Simulation summary

formula  space group  system  method  calculated band gap [eV]
ScHfCuGa  F-43m  (110) surface, 6.9 Å film  r2SCAN  0.00